DFT results

## *MoOI3 → *MoOI2 + *I on Mo(110) predosed with silicon to 14.3 atoms nm⁻², in-plane cell area 1.12 nm²
rev-vdW-DF2 results
remark: this method puts whole depositions too far uphill; the surface itself rearranges
surface reaction energy ΔE, each adsorbate in its own cell: -0.11 eV

## bond scission of adsorbed CH3C(CH)CHC(CH2)CH3 that gives CH3C(C)CHC(CH2)CH3* and H* on ruthenium (0001)
rev-vdW-DF2 results
remark: not checked against measurements
surface reaction energy ΔE, each adsorbate in its own cell: -0.42 eV